Simulation summary

Crystal, Space group, System, Theory, N magnetic moment [Bohr magnetons]
Co (cobalt), Fm3̄m, "N atom adsorption on the (111) surface, unreconstructed, B step (close-packed, triangular microfacet), vicinal (332), terrace width 11.3 Å, 1 N per 7.3 Å of step, N at the step bonded to 1 terrace, 1 step-edge and 2 step-foot Co", r2SCAN+rVV10 on rescaled PBEsol geometries, 0.0